Calculated properties

DFT (r2SCAN) predicts that an O atom (neighbours Ga at 1.81 Å (which has 4 O), Ga at 1.85 Å (4 O), In at 2.15 Å (6 O); 3.62 Å from the defect) at an O vacancy with one H 2.7 Å away (charge -1; as H on metal; the missing O was bonded to 1 In and 2 Ga; the metals nearest to the vacant site are Ga at 0.8 Å, In at 2.3 Å, Ga at 2.8 Å, Ga at 3.2 Å and Ga at 3.5 Å) in In-Ga-O in the amorphous phase (In:Ga at. ratio 1:2) (remark: such values missed their lab check; a learned potential made the glass; metals trap two of the electrons, and in HSE06 such forms are almost never as stable as charge +1) has a NQCC C_Q for ¹⁷O of 5.18 MHz and a quadrupole asymmetry parameter η of 0.11.

DFT (r2SCAN) predicts that a Zn atom (bonded to 4 O at 1.91 to 2.07 Å) in amorphous In-Ga-Zn oxide (In:Ga:Zn = 2:1:3) (defect-free, quenched sample 3) (remark: such values missed their lab check; a learned potential made the glass; the sign means little, as η is near 1) has a nuclear quadrupole coupling constant C_Q of ⁶⁷Zn of 18.6 MHz and a quadrupole asymmetry parameter η of 0.90.

DFT (r2SCAN) gives an O atom (bonded to 1 In, 1 Ga and 2 Zn; 3.92 Å from the defect) at an O vacancy with one H 4.3 Å away (charge +1; as H on metal; the missing O was bonded to 3 Ga and 1 Zn; the metals nearest to the vacant site are Ga at 2.1 Å, Zn at 2.2 Å, Ga at 2.4 Å, Ga at 2.5 Å and Ga at 3.1 Å) in low-density amorphous InGaZnO₄ (5.53 g/cm³) (remark: not checked against measurements; a learned potential made the glass; the structure isn't a minimum in HSE06; without the cell's charged background, about 0.2 eV higher per unit of positive charge; with the core hole its sign may differ) an initial-state O 1s binding energy relative to the average for oxygen in the defect-free film of 0.48 eV and an O 1s binding energy shift in the initial-state approximation, relative to the same atom without the defect of 0.40 eV.

r2SCAN on HSE06 geometries gives zirconium at the aluminum position paired with gallium at the aluminum position (Zr_Al–Ga_Al) in AlN (aluminum nitride) (q = 0, S = 1/2, approximate Cs symmetry) a combined contribution of all aluminum atoms to the net spin magnetisation of 0.16 electrons, a combined contribution of all gallium atoms to the net spin magnetisation of 0.01 electrons, a combined contribution of all nitrogen atoms to the net spin magnetisation of 0.23 electrons and a combined contribution of all zirconium atoms to the net spin magnetisation of 0.59 electrons.

r2SCAN+rVV10 gives the reaction O-H* + O-Al(iBu)2* → (O)2Al(iBu)* + isobutane (later ligand exchange; following O-H* + Al(iBu)3 → O-Al(iBu)2* + isobutane; the grafted Al is bonded to one O and one OH of the surface) on α-Al₂O₃(0001) hydroxylated to 15.3 bridging OH/nm² (computational cell spanning 1.37 nm^2) (remark: this method missed its lab check on barriers) an Ea of 0.79 eV and a reverse barrier height measured from the adsorbed product state of 0.82 eV.

DFT (r2SCAN) predicts that magnesium at the silicon position paired with boron at the carbon position (Mg_Si–B_C) in 4H-silicon carbide (P6₃mc) (at the h site of Si and the k site of C, spin moment 1 μB in charge state 0 and 0 μB in charge state -1) (remark: one charge is never the lowest (negative U); this method missed its lab check) has an E(0/-) - E_VBM of 0.41 eV and an E_CBM - E(0/-) of 2.20 eV.

rev-vdW-DF2//r2SCAN+rVV10 gives the reaction GaCl3* + N2H4(g) → GaCl3(N2H4)* at a top Ga atom (originally bonded to 3 O) on bare β-Ga2O3(010) (1.37 nm² cell) (remark: not checked against measurements; a state may be metastable; the surface is metastable, as it has a lower form) a reaction energy for uptake of the ligand of -1.52 eV.

ωB97M-V with measured sublimation enthalpies and rev-vdW-DF2's formation energy of the solid gives the reaction Ti(N(CH3)2)2Cl2(g) + 8 SiH2I2(g) → TiSi2(s) + 4 SiI4(g) + 2 CH3NCH2(g) + 2 SiH3Cl(g) + 6 H2(g) (remark: this method missed its lab check) a ΔH_298K for the reaction of 1.73 eV.

HSE06-D3(BJ)//r2SCAN+rVV10 predicts that the etch step (*Ge)(*GeH)Ge(OH)2 + H2O(g) + H2O(g) → (*Ge)Ge(OH)3 + *GeH2 + H2O(g) (H2O breaking the Ge-Ge chain bond, with a second H2O as the proton's relay; once the site has reacted with 1 H2O) on Ge(110), with one H on each top Ge atom (1.36 nm² cell) (remark: not checked against measurements) has a ΔE_ads of the co-adsorbed reactant pair (negative if favorable) of -0.91 eV, an E(separated products) − E(separated reactants) of 0.65 eV, a reaction energy from separated reactants to separated products at the most favorable site found of 0.58 eV, a reaction energy from separated reactants to adsorbed products of 0.33 eV and a desorption energy of the gas-phase product of 0.33 eV.

HSE06 ΔSCF on r2SCAN geometries gives an In atom (with a share of the trapped electrons; neighbours O at 2.14, 2.20, 2.31 and 2.34 Å; nearest metal Zn at 2.75 Å; 1.69 Å from the defect) at an O vacancy with one H 4.3 Å away (charge -1; as H on metal; the missing O was bonded to 2 In and 2 Zn; the metals nearest to the vacant site are In at 1.7 Å, Zn at 1.9 Å, Zn at 2.0 Å, Zn at 2.6 Å and Zn at 3.3 Å) in amorphous In-Ga-Zn oxide (In:Ga:Zn = 1:1:2) (remark: not checked against measurements; a learned potential made the glass; it may ionize in a larger cell; metals trap two of the electrons, and in HSE06 such forms are almost never as stable as charge +1; includes a lasting rearrangement of the glass; without the cell's charged background, about 0.2 eV higher per unit of positive charge) a ΔBE(In 3d) relative to the In mean in the defect-free film of -0.27 eV.

DFT (r2SCAN) gives an O atom (bonded to 1 In and 3 Zn; 2.81 Å from the defect) at interstitial H (charge -1; as a hydroxyl; nearest metals Zn at 2.5 Å, Zn at 2.7 Å, In at 2.8 Å, In at 2.8 Å and In at 2.9 Å) in In-Zn-O in the amorphous phase (In:Zn at. ratio 5:1) (remark: not checked against measurements; a learned potential made the glass; it may ionize in a larger cell; metals trap two of the electrons, and in HSE06 such forms are almost never as stable as charge +1; without the cell's charged background, about 0.2 eV higher per unit of positive charge; with the core hole its sign may differ) an initial-state O 1s binding energy relative to the average for oxygen in the defect-free film of 0.05 eV and an O 1s binding energy shift in the initial-state approximation, relative to the same atom without the defect of -0.04 eV.

RPBE on r2SCAN geometries predicts that an extra Hf atom in amorphous W50Si20N30 (relaxed from the largest voids, mean over sites) (remark: not checked against measurements; a learned potential made the glass; the glass settled further at some sites) has an E_sol (ref. bulk Hf) of -1.41 eV.

RPBE on r2SCAN geometries predicts that K migration by the vacancy mechanism in RuAl (Pm-3m) (on Al's site, paired with a vacancy of Al) (remark: not checked against measurements; a structure wasn't relaxed in its final electronic state; a lower path may be missing; activation energies built on it missed their lab check) has an Em (3D) of 3.21 eV and a highest saddle-point energy for solute jumps, relative to the most stable solute–vacancy pair of 3.21 eV.

r2SCAN+rVV10 on rev-vdW-DF2 geometries predicts that an ordered monolayer of the amine C10H6F17N (R-NH2 → RNH2*, R = 1H,1H,2H,2H-perfluorodecyl) on adsorbate-free hexagonal-phase La₂O₃(0001) (areal density 2.99 nm⁻², 2-molecule supercell) (remark: this kind of calculation missed its lab check; such changes were mostly too negative) has a vacuum level shift ΔE_vac on coating, excluding band bending of -0.18 eV.

binary-encounter-Bethe (BEB) theory on G0W0 levels//ωB97X-D3(BJ) predicts that gaseous InMe2(Me-amd) (name: (N,N'-dimethylacetamidinato)dimethylindium) (remark: not checked against measurements) has a total cross section for ionization by electron impact at 50 eV of 25.9 Å², a total cross section for ionization by electron impact at 70 eV of 27.3 Å², a total cross section for ionization by electron impact at 100 eV of 26.6 Å², a total cross section for ionization by electron impact at 200 eV of 21.3 Å², a total cross section for ionization by electron impact at 500 eV of 12.6 Å² and a total cross section for ionization by electron impact at 1000 eV of 7.70 Å².

rev-vdW-DF2 predicts that the band of the Si-O stretch of OH bonded to Si (one mode per cell) at the reacting site after the step O-H* + MoO2Cl2 → O-MoO2Cl* + HCl on Si(100)-(2×1):H,OH (one of each per dimer, OH at the same end of every dimer in a row) (slab model with a cell area of 1.2 nm²) (remark: the product may have lower forms) has a d_avg of the bonds involved in the stretching mode of 1.680 Å.